DFT results

ZnSb2O6 (101) covered by LaCu2 (10-10); r²SCAN+rVV10 (remark: this method failed a lab check: work of separation); work of separation 3.69 J/m²
BaBiO3 (111) covered by RuO2 (100); r²SCAN+rVV10 (remark: this method failed a lab check: work of separation); work of separation 1.53 J/m²